First-principles data

Q: What does r²SCAN+rVV10 give for antipolar orthorhombic (Pbca) HfO2 with La on 12.5% of the cation sites and compensating vacancies on 3.12% of the O sites (clamped to the polar phase's (111) plane at +2% biaxial strain, in its own lowest orientation, one quasi-random Hf28La4O62 cell) (remark: not checked against measurements)?
A: The total energy referenced to the monoclinic film is -20.3 meV per formula unit.